{"formula": "TiGeO4", "sg": "Cmmm", "xc": "r2SCAN", "ΔH_f [eV/atom]": -2.6}
{"formula": "RuIn2", "sg": "Fddd", "xc": "PBEsol", "ΔH_f [eV/atom]": 0.0}
{"formula": "HfMn4Al8", "sg": "I4/mmm", "xc": "PBE", "ΔH_f [eV/atom]": -0.3}
{"formula": "TaNb2N3", "sg": "C2/m", "xc": "r2SCAN", "ΔH_f [eV/atom]": -1.3}
{"formula": "Al3PAsSb", "sg": "P3m1", "xc": "MS2", "remark": "doubtful: it includes the strain energy of another functional's geometry", "ΔH_f [eV/atom]": -0.5}
{"formula": "Cr4Os2B", "sg": "Fd-3m", "xc": "PBE", "ΔH_f [eV/atom]": 0.2}
{"formula": "Hf3S2Se3Te", "sg": "P3m1", "xc": "PBE+D3(BJ)", "ΔH_f [eV/atom]": -1.4}
{"formula": "B2 ZrRu", "sg": "Pm-3m", "xc": "LDA", "ΔH_f [eV/atom]": -0.7, "experimental value": "formation enthalpy -150 kJ/mol (calorimetry)"}